IrPtO4 (Pmmm), -1.5% biaxial strain in the (001) plane, other dimensions held by DFT (PBE) => mean distance to the nearest neighbour 1.972 Å, shortest distance from Pt to its first shell of neighbours 1.968 Å, longest distance from Pt to its first shell of neighbours 2.010 Å
NiPO3, sheet by DFT (PBEsol) (remark: not the ground state) => mean distance to the nearest neighbour 1.671 Å, height between the outermost atoms 2.672 Å, lattice constant a 4.814 Å, mean distance from the Ni site to its 6 nearest neighbours 2.118 Å
In6As5Sb (P3m1), -4.5% biaxial strain in the (11-20) plane, other dimensions held by DFT (PBEsol) => mean distance to the nearest neighbour 2.566 Å, shortest distance from Sb to its first shell of neighbours 2.681 Å, longest distance from Sb to its first shell of neighbours 2.717 Å
SrHfBi2Sb4 (P4/mmm), +3% biaxial strain in the (001) plane, other dimensions held by DFT (PBEsol) => mean distance to the nearest neighbour 3.273 Å, shortest distance from Sr to its first shell of neighbours 3.524 Å, longest distance from Sr to its first shell of neighbours 4.056 Å
GeVS2Se2, atomically thin sheet, on the lattice of TiVS2Se2 by DFT (PBEsol) => mean distance to the nearest neighbour 2.361 Å, height between the outermost atoms 3.172 Å, mean distance from the Ge site to its 6 nearest neighbours 2.426 Å
Pd2Ni2GeSi3 (Pm), +3% biaxial strain in the (001) plane, other dimensions held by DFT (PBEsol) => mean distance to the nearest neighbour 2.386 Å, shortest distance from Ni to its first shell of neighbours 2.391 Å, longest distance from Ni to its first shell of neighbours 2.928 Å
BiSbTe3, sheet, -3% biaxial strain in its plane by DFT (PBEsol) => mean distance to the nearest neighbour 3.008 Å, height between the outermost atoms 7.654 Å, shortest distance from Bi to its first shell of neighbours 3.007 Å, longest distance from Bi to its first shell of neighbours 3.202 Å
ordered Sn0.5Si0.5O2 (Cmmm), +2% biaxial strain in the (001) plane, other dimensions held by DFT (PBEsol) => mean distance to the nearest neighbour 1.865 Å, shortest distance from Si to its first shell of neighbours 1.802 Å, longest distance from Si to its first shell of neighbours 1.874 Å
siderite (iron(II) carbonate) (R-3c), on the lattice of MnCO3 by DFT (PBEsol) => mean distance to the nearest neighbour 1.473 Å, mean distance from the Fe site to its 6 nearest neighbours 2.170 Å
MnP-type platinum monosilicide, +4.5% shear strain between [001] and [100] by DFT (PBE) => mean distance to the nearest neighbour 2.427 Å, shortest distance from Si to its first shell of neighbours 2.397 Å, longest distance from Si to its first shell of neighbours 2.898 Å
anhydrous magnesium chloride (C2/m), on the lattice of CoCl2 by rVV10 => mean distance to the nearest neighbour 2.488 Å, mean distance from the Mg site to its 6 nearest neighbours 2.490 Å
Au2InGaO4 (C2/m), -3% uniaxial strain along [001], other dimensions held by r2SCAN meta-GGA => mean distance to the nearest neighbour 2.021 Å, shortest distance from Ga to its first shell of neighbours 1.955 Å, longest distance from Ga to its first shell of neighbours 2.030 Å
CoPdGeSi (Pmm2), on the lattice of CoNiGeSi by DFT (PBE) => mean distance to the nearest neighbour 2.307 Å, mean distance from the Pd site to its 10 nearest neighbours 2.565 Å
CrBi2S2Te2, atomically thin sheet, +3% biaxial strain in its plane by DFT (PBE) => mean distance to the nearest neighbour 2.835 Å, height between the outermost atoms 9.798 Å, shortest distance from Bi to its first shell of neighbours 2.757 Å, longest distance from Bi to its first shell of neighbours 3.089 Å
Ni3Zn3Ge2 (Pmm2), +3.38% shear strain between [001] and [010] by r2SCAN meta-GGA => mean distance to the nearest neighbour 2.485 Å, shortest distance from Ni to its first shell of neighbours 2.448 Å, longest distance from Ni to its first shell of neighbours 2.803 Å
SnGe2O6 (C2), -2% biaxial strain in the (010) plane by DFT (PBEsol) (remark: doubtful) => mean distance to the nearest neighbour 1.787 Å, shortest distance from O to its first shell of neighbours 1.759 Å
ZrSeTe, sheet by DFT (PBE) => mean distance to the nearest neighbour 2.786 Å, height between the outermost atoms 3.536 Å, lattice constant a 3.815 Å, mean distance from the Zr site to its 6 nearest neighbours 2.829 Å
Li2PbSi (P6_3/mmc), on the lattice of Mg2PbSi by DFT (PBEsol) => mean distance to the nearest neighbour 2.912 Å, mean distance from the Li site to its 11 nearest neighbours 3.207 Å
InGaAlP3 (Cm), -4.5% uniaxial strain along [010], other dimensions held by DFT (PBE) => mean distance to the nearest neighbour 2.378 Å, shortest distance from P to its first shell of neighbours 2.349 Å, longest distance from P to its first shell of neighbours 2.550 Å
lanthanum scandium oxide (P3m1), on the lattice of LaLuO3 by r2SCAN meta-GGA => mean distance to the nearest neighbour 2.207 Å, mean distance from the Sc site to its 4 nearest neighbours 2.131 Å
GaAlAsSb (P3m1), +2% biaxial strain in the (0001) plane, other dimensions held by DFT-LDA => mean distance to the nearest neighbour 2.512 Å, shortest distance from Ga to its first shell of neighbours 2.459 Å, longest distance from Ga to its first shell of neighbours 2.601 Å
Al3Cu5 (P2/m), on the lattice of Ni3Cu5 by DFT (PBE) => mean distance to the nearest neighbour 2.478 Å, mean distance from the Al site to its 12 nearest neighbours 2.534 Å
Mn3SeO6 (R-3), on the lattice of Mn3TeO6 by DFT (PBE) => mean distance to the nearest neighbour 2.038 Å, mean distance from the Se site to its 6 nearest neighbours 2.047 Å
In5N2Sb3 (I-4m2), +1.6% biaxial strain in the (001) plane, other dimensions held by DFT (PBE) => mean distance to the nearest neighbour 2.534 Å, shortest distance from N to its first shell of neighbours 2.336 Å, longest distance from N to its first shell of neighbours 2.353 Å
La2CoNiSe6 (R-3), on the lattice of La2CoNiS6 by DFT (PBE) => mean distance to the nearest neighbour 2.440 Å, mean distance from the Se site to its 2 nearest neighbours 2.342 Å
Ta5SbAs3 (Cm), +2% biaxial strain in the (001) plane, other dimensions held by DFT (PBEsol) => mean distance to the nearest neighbour 2.681 Å, shortest distance from As to its first shell of neighbours 2.630 Å, longest distance from As to its first shell of neighbours 2.886 Å
CsAlBrF2 (Imm2), on the lattice of CsTlBrF2 by DFT (PBE) => mean distance to the nearest neighbour 2.271 Å, mean distance from the Al site to its 4 nearest neighbours 2.306 Å
tantalum(IV) selenide, atomically thin sheet by DFT (PBE) => mean distance to the nearest neighbour 2.613 Å, height between the outermost atoms 3.355 Å, lattice constant a 3.471 Å, mean distance from the Ta site to its 6 nearest neighbours 2.613 Å
Ho2O2Te (P-3m1), on the lattice of Ho2O2Se by DFT (PBEsol) => mean distance to the nearest neighbour 2.341 Å, mean distance from the Te site to its 6 nearest neighbours 3.000 Å
α-molybdenum(IV) telluride, +2% biaxial strain in the (0001) plane, other dimensions held by rev-vdW-DF2 => mean distance to the nearest neighbour 2.746 Å, shortest distance from Te to its first shell of neighbours 2.746 Å, longest distance from Te to its first shell of neighbours 2.746 Å
Rb3Cl2Br (P-6m2), +2.4% uniaxial strain along [0001], other dimensions held by DFT (PBE) => mean distance to the nearest neighbour 3.419 Å, shortest distance from Br to its first shell of neighbours 3.498 Å, longest distance from Br to its first shell of neighbours 3.498 Å
YMn2Ge2C (P4/mmm), +0.75% shear strain between [100] and [001] by DFT (PBE) => mean distance to the nearest neighbour 2.253 Å, shortest distance from Mn to its first shell of neighbours 1.958 Å, longest distance from Mn to its first shell of neighbours 1.958 Å